Simulation summary

Compound & Space group & System & Method & Remark & Result \\
\hline
ZnZrH6 & R-3m & at 10 GPa & vdW-DF2 & doubtful & electronic DOS in a window of about ±0.2 eV centered on the Fermi energy 0.034 states/eV per atom \\
hexagonal La$_{2}$Ni$_{2}$I & P$\bar{6}$m2, No. 187 & (11$\bar{2}$0)-plane biaxial strain: -0.75% & PBEsol+SOC & - & electronic DOS in a window of about ±0.2 eV centered on the Fermi energy 0.926 states/eV per atom \\
W2GeSi3 & C2/m & - & DFT (PBEsol) & - & E$_{form}$ -0.32 eV atom⁻¹ \\
trigonal ordered In$_{0.25}$Ga$_{0.75}$Se & P3m1, No. 156 & - & PBE+D3(BJ) & - & lattice parameter along the a axis 3.832 Å; c-axis lattice parameter 16.07 Å; ρ 5.198 g/cc; average distance from each atom to its closest neighbor 2.513 Å \\